Computed values

DFT-r2SCAN run on In [I4/mmm], (1 0 1) surface plane finished: surface energy σ = 0.35 J/m^2 [observed: In (I4/mmm): mean surface energy 0.63 J/m² (generally measured just below the melting point)]
r²SCAN+rVV10 run on CsZn4Al5Te12 [P1], (1 0 1) surface plane (remark: may be polar) finished: surface energy σ = 0.49 J/m^2
r²SCAN+rVV10 run on ScInTe2 [R-3m] finished: net magnetization = 0.00 Bohr magnetons per atom
DFT-r2SCAN run on RbTaO3 [P63/mmc] finished: theoretical Eg = 2.74 eV
DFT-PBEsol run on Hf3N4 [C2/m] finished: net magnetization = 0.00 Bohr magnetons per atom
r²SCAN+U+rVV10 run on Fe9Si12B3O40NH8 [P1] finished: D_calc = 2.51 g cm⁻³, decomposition energy (negative if stable) = 43 meV per atom
DFT-HSE06 run on BaSr2In6O12 [P-6] finished: theoretical Eg = 3.46 eV
DFT-r2SCAN run on Ni6B5 [C2/c], (1 1 0) surface plane, spin-restricted finished: surface energy σ = 2.11 J/m^2
DFT-HSE06 run on CsGaTiO4 [Pna21] finished: net magnetization = 0.00 Bohr magnetons per atom
DFT-r2SCAN run on ScHfPd2 [Fm-3m] finished: V/N = 18.0 Å³ per atom
DFT-r2SCAN run on Tl4Sr8GaNb10ReO40 [P4/m] finished: net magnetization = 0.00 Bohr magnetons per atom
r²SCANh run on Zn7PtTa16O48 [C2/m] finished: ΔEf = -2.75 eV atom⁻¹